Task: estimate the PBEsol result for hexagonal Ho₅Tl₃ [#193].
Answer: ΔHf -0.36 eV atom⁻¹